Computed values

DFT-PBEsol run on Hf3ZrMn2GaSb2 (Amm2) (remark: not the ground state) finished: net spin moment = 0.69 μB per atom
DFT-HSE06 run on Mg2Hg4MnZnTe8 (I-42m) finished: net spin moment = 0.31 μB per atom